First-principles data

solid W(C7H7O2)(allyl)(CO)2 (C7H7O2 has SMILES COC([O-])=C1C=CC=C1), molecular crystal, space group C2/c, 4 formula units per primitive cell, hypothetical packing copied from the Mo analogue; rev-vdW-DF2; average tungsten–carbon bond length 2.260 Å; min. intermol. C-C dist. 3.28 Å; minimum intermolecular C–H distance 2.72 Å; minimum intermolecular O–C distance 3.04 Å
solid W(C2HF2N)(CO)5 (C2HF2N has SMILES [C-]#[N+]C(F)F), molecular crystal, space group P-1, 2 formula units per primitive cell, hypothetical packing copied from the Cr analogue; rev-vdW-DF2; average tungsten–carbon bond length 2.054 Å; minimum intermolecular O–H distance 2.34 Å; minimum intermolecular F–C distance 3.11 Å; minimum intermolecular O–C distance 3.17 Å; minimum intermolecular W–F distance 4.00 Å